DFT results

compound, theory, remark, ΔE_rxn (species adsorbed separately) [eV]
bond scission of adsorbed CHCHO that gives CHCO* and H* on molybdenum (111), r2SCAN+rVV10//rev-vdW-DF2, not checked against measurements, -0.61
the reaction CH3C(C)C* → CH2C(C)C* + H* on Ru(10-15), r2SCAN+rVV10//rev-vdW-DF2, not checked against measurements, -0.25